DFT results

compound	case	functional	remark	pristine-wall migration barrier for the same area of wall [eV]
wurtzite AlN with Sc on an Al site and O on an N site, paired, at the 180° domain wall on (11-20)	inversion domain boundary of armchair type, boundary area per complex 107 Å², charge state +1, constituents at (0.333, 0.667, 0) and (0.333, 0.667, -0.5) in the nonpolar reference structure, boundary forced to stay flat as it advances	r2SCAN on r2SCAN+rVV10 geometries	not checked against measurements	2.048
substitutional Bi_Pb at the 180° domain boundary on (100) in tetragonal PbTiO3	coherently strained on SrTiO3, defect in the +1 charge state at (0, 0, 0) of the non-polar reference cell, areal defect density on the wall 1/65 Å⁻², flat-wall migration	LDA on r2SCAN+rVV10 geometries	not checked against measurements; may not be converged with the cell's length	0.360
O-for-N substitution at the (21-30) 180° domain wall of wurtzite-structure AlN	kinked IDB*, kink spacing 2½ cells, migrating by kink motion, charge state +1, one defect per 123 Å² of wall	LDA on r2SCAN+rVV10 geometries	not checked against measurements	1.448
Al_Hf–V_O pair at the 180° domain wall lying in the (010) plane of the polar o-phase (Pca2₁) of HfO2	tetragonal mode preserved across the wall, polar layers in registry, charge state +1, defect pair at (0, 0, 0) and (0.25, -0.25, 0.25) in the nonpolar parent cell, 3-fold coordinated O site, one pair per 53 Å² of wall, wall motion with O remaining inside its cation tetrahedron	PBEsol on r2SCAN+rVV10 geometries	not checked against measurements	0.234
Sr in place of Hf paired with a vacancy of O at the 180° domain wall on (010) in polar orthorhombic (Pca21) HfO2	with the tetragonal pattern kept and the polar layers in register, charge 0, defect at (0, 0, 0) and (0.25, -0.25, 0.25) of the non-polar parent's cell, 3-fold O site, one defect per 53 Å² of wall, wall moving with oxygen staying in its cation tetrahedron	r2SCAN on r2SCAN+rVV10 geometries	not checked against measurements	0.282
Gd impurity replacing Hf at the 180° DW on (100) in the polar o-phase (Pca2_1) of HfO2	with the tetragonal pattern reversed and the polar layers in register, charge -1, defect at (0, 0, 0) of the non-polar parent's cell, one defect per 51 Å² of wall, wall moving with oxygen crossing the cation plane	r2SCAN+rVV10	not checked against measurements	0.097
Si-for-Al substitution at the (10-10) 180° domain wall of wurtzite-structure AlN	zigzag inversion domain boundary IDB*, +4% biaxial strain in the basal plane, charge state +1, one defect per 94 Å² of wall area, wall kept planar as it moves	PBEsol on r2SCAN+rVV10 geometries	not checked against measurements	1.765
zinc vacancy located in the (21-30) 180° domain wall of wurtzite-structure ZnO	kinked IDB*, kink spacing 2½ cells, migrating by kink motion, charge state -2, one defect per 89 Å² of wall	LDA on r2SCAN+rVV10 geometries	not checked against measurements	0.524
Sc in place of Al paired with a vacancy of N at the 180° domain wall on (21-30) in wurtzite AlN	an IDB* with a kink every 2½ cells, whose step moves those kinks, charge +1, defect at (0.333, 0.667, 0) and (0.667, 0.333, 0) of the non-polar parent's cell, one defect per 82 Å² of wall	r2SCAN on r2SCAN+rVV10 geometries	not checked against measurements	1.027
Ta impurity replacing Hf at the 180° DW on (010) in the polar o-phase (Pca2_1) of HfO2	locally Pbca boundary, tetragonal motif reversed, polar layers not offset, defect with charge +1 at (0, 0, 0) in the paraelectric parent cell, 53 Å² of boundary per defect, boundary motion via O ions crossing the metal-atom plane	PBEsol on r2SCAN+rVV10 geometries	not checked against measurements	0.806
Ca in place of Ba at the 180° domain wall on (100) in tetragonal BaTiO3	with a and b clamped to SrTiO3, charge 0, defect at (0, 0, 0) of the non-polar parent's cell, one defect per 65 Å² of wall, wall moving held flat	r2SCAN on r2SCAN+rVV10 geometries	not checked against measurements	0.312
Gd impurity replacing Zr at the 180° DW on (010) in the polar o-phase (Pca2_1) of ZrO2	wall without tetragonal-mode reversal or polar-layer shift, moving with O kept inside its cation tetrahedron, one q = -1 defect per 54 Å² of wall, located at (0, 0, 0) in the non-polar parent cell	r2SCAN on r2SCAN+rVV10 geometries	not checked against measurements	0.056
N impurity replacing O at the 180° DW on (010) in the polar o-phase (Pca2_1) of Hf0.5Zr0.5O2	with the tetragonal pattern reversed and the polar layers in register, which is locally Pbca, cations ordered in planes that alternate along c, at +1% biaxial strain across the polar axis, charge -1, defect at (0.25, 0.75, 0.25) of the non-polar parent's cell, 3-fold O site, one defect per 53 Å² of wall, wall moving with oxygen crossing the cation plane	LDA on r2SCAN+rVV10 geometries	not checked against measurements	0.783
La_Hf–V_O pair at the 180° domain wall lying in the (010) plane of the polar o-phase (Pca2₁) of HfO2	tetragonal mode preserved across the wall, polar layers in registry, charge state +1, defect pair at (0, 0, 0) and (0.25, -0.25, -0.25) in the nonpolar parent cell, 3-fold coordinated O site, one pair per 53 Å² of wall, wall motion with O remaining inside its cation tetrahedron	r2SCAN on r2SCAN+rVV10 geometries	not checked against measurements	0.282
O-site F at the (11-20) 180° domain boundary in R3c LiNbO3	Y-type wall, q = +1, defect at (0.625, 0.875, 0.25) in the rhombohedral cell of the paraelectric parent, 82 Å² of wall per defect	HSE06 on r2SCAN+rVV10 geometries	not checked against measurements	0.219
La impurity replacing Hf at the 180° DW on (010) in the polar o-phase (Pca2_1) of Hf0.5Zr0.5O2	tetragonal distortion in antiphase across a Pbca-like boundary, polar layers not offset, cation planes alternating along the c axis, net charge -1, defect at nonpolar parent coordinates (0, 0, 0), 53 Å² of boundary per defect, boundary motion with O traversing the cation plane	r2SCAN on r2SCAN+rVV10 geometries	not checked against measurements	0.774
an interstitial O at the 180° domain wall on (010) in polar orthorhombic (Pca21) Hf0.5Zr0.5O2	with the tetragonal pattern reversed and the polar layers in register, which is locally Pbca, cations ordered in planes that alternate along c, charge -2, defect at (0.5, 0, 1) of the non-polar parent's cell, one defect per 53 Å² of wall, wall moving with oxygen crossing the cation plane	LDA on r2SCAN+rVV10 geometries	not checked against measurements	0.766
missing Ba atom at the 180° domain boundary on (100) in tetragonal BaTiO3	coherently strained on SrTiO3, defect in the -2 charge state at (0, 0, 0) of the non-polar reference cell, areal defect density on the wall 1/65 Å⁻², flat-wall migration	HSE06 on r2SCAN+rVV10 geometries	not checked against measurements; may not be converged with the cell's length	0.413
H in place of O at the 180° domain wall on (010) in polar orthorhombic (Pca21) Hf0.5Zr0.5O2	with the tetragonal pattern reversed and the polar layers in register, which is locally Pbca, cations ordered in planes that alternate along c, charge +1, defect at (0.25, 0.25, 0.25) of the non-polar parent's cell, 4-fold O site, one defect per 53 Å² of wall, wall moving with oxygen crossing the cation plane	PBEsol on r2SCAN+rVV10 geometries	not checked against measurements	0.729
interstitial proton attached to O at the 180° domain wall lying in the (010) plane of the polar o-phase (Pca2₁) of HfO2	3-coordinate O site, defect at (0.25, 0.75, 0.25) of the nonpolar prototype cell, charge state +1, one per 53 Å² of a wall that preserves the tetragonal pattern and polar-layer registry and moves with each O staying in its cation tetrahedron	LDA on r2SCAN+rVV10 geometries	not checked against measurements	0.191
substitutional F_O at the 180° domain boundary on (100) in tetragonal PbTiO3	coherently strained on SrTiO3, defect in the +1 charge state at (0, 0.5, 0.5) of the non-polar reference cell, areal defect density on the wall 1/65 Å⁻², flat-wall migration	PBEsol on r2SCAN+rVV10 geometries	not checked against measurements	0.317
Si in place of Hf at the 180° domain wall on (010) in polar orthorhombic (Pca21) Hf0.5Zr0.5O2	with the tetragonal pattern kept and the polar layers in register, cations ordered in planes that alternate along c, at -2% biaxial strain across the polar axis, charge 0, defect at (0, 0, 0) of the non-polar parent's cell, one defect per 53 Å² of wall, wall moving with oxygen staying in its cation tetrahedron	r2SCAN+rVV10	not checked against measurements	0.116
Y impurity replacing Hf at the 180° DW on (010) in the polar o-phase (Pca2_1) of Hf0.5Zr0.5O2	with the tetragonal pattern reversed and the polar layers in register, which is locally Pbca, cations ordered in planes that alternate along c, at +1% biaxial strain across the polar axis, charge -1, defect at (0, 0, 0) of the non-polar parent's cell, one defect per 53 Å² of wall, wall moving with oxygen crossing the cation plane	LDA on r2SCAN+rVV10 geometries	not checked against measurements	0.783
Ca in place of Al at the 180° domain wall on (10-10) in wurtzite AlN	the zigzag inversion boundary IDB*, charge -1, one defect per 93 Å² of wall, wall moving held flat	r2SCAN on r2SCAN+rVV10 geometries	not checked against measurements	3.110